{"compound": "single niobium atom substituted into the rhodium lattice 4.0 Å beneath the (110) face", "method": "rev-vdW-DF2", "height of Nb above the clean surface's top atoms [Å]": -3.89, "displacement of Nb from the lattice site [Å]": 0.06, "distance from Nb to the nearest Rh [Å]": 2.67, "Bader charge of Nb [e]": 1.41, "largest displacement of a host atom [Å]": 0.09}